First-principles data

r²SCAN gives the (013) surface of V5InC2 [Immm] a surface energy γ of 2.17 J/m^2.
r²SCAN+U+rVV10 predicts that rhombohedral TiBaF6 (11-20) [R-3m, rhombohedral] has a surface energy γ of 0.38 J/m^2.
r²SCAN gives tetragonal InSI (100) [I41/a, tetragonal] a surface energy γ of 0.02 J/m^2.
r²SCAN+rVV10 gives monoclinic Tl3AsSe3 (111) [Cm, monoclinic] a surface energy γ of 0.21 J/m^2.
r²SCAN gives orthorhombic Bi2Cs5 (021) [Ibam, orthorhombic] a surface energy γ of 0.16 J/m^2.
r²SCAN predicts that orthorhombic Cu3BaSe3 (001) [Immm, orthorhombic] has a surface energy γ of 0.42 J/m^2.
r²SCAN predicts that orthorhombic In3Nb12Ta (013) [Pmmm, orthorhombic] has a surface energy γ of 2.26 J/m^2.
r²SCAN predicts that the (010) surface of PbW2O8 [P2/c] has a surface energy γ of 0.52 J/m^2.
r²SCAN predicts that the (520) surface of Th3In2C [P4132] has a surface energy γ of 1.06 J/m^2.
r²SCAN predicts that the (210) surface of Mg4In5Al [P4/m] has a surface energy γ of 0.59 J/m^2.
r²SCAN gives monoclinic Au2MgLi3 (001) [C2/m, monoclinic] a surface energy γ of 0.58 J/m^2.
r²SCAN gives tetragonal Mn3Ta5 (112) [P4/mmm, tetragonal] (spin polarization neglected) a surface energy γ of 3.21 J/m^2.
GGA-PBEsol gives monoclinic Ga3ZnMg3 (113) [C2/m, monoclinic] a surface energy γ of 0.77 J/m^2.
r²SCAN gives orthorhombic ReWTi (001) [Cmcm, orthorhombic] a surface energy γ of 3.22 J/m^2.
r²SCAN predicts that the (0001) surface of HgTl2O [R3m] has a surface energy γ of 0.11 J/m^2.
r²SCAN gives tetragonal TiZn2O4 (100) [P4322, tetragonal] a surface energy γ of 1.27 J/m^2.
r²SCAN predicts that orthorhombic IrMn2 (131) [Cmcm, orthorhombic] has a surface energy γ of 2.02 J/m^2.
r²SCAN gives monoclinic RuK4O5 (20-1) [C2, monoclinic] (remark: perhaps lowered by a distortion) a surface energy γ of 0.37 J/m^2.
r²SCAN gives monoclinic Ga3RuZr2 (010) [Cm, monoclinic] a surface energy γ of 1.53 J/m^2.
r²SCAN gives the (10-11) surface of Mg3BiSb [P3m1] a surface energy γ of 0.39 J/m^2.
GGA-PBEsol gives cubic MnU (221) [Fd-3m, cubic] a surface energy γ of 2.55 J/m^2.
r²SCAN gives hexagonal Ru6ScP4 (30-31) [P-6m2, hexagonal] a surface energy γ of 2.20 J/m^2.
r²SCAN predicts that monoclinic MnSbSe2Cl (001) [C2/m, monoclinic] has a surface energy γ of 0.17 J/m^2.
r²SCAN gives orthorhombic Cu13Pd3 (100) [Amm2, orthorhombic] a surface energy γ of 1.71 J/m^2.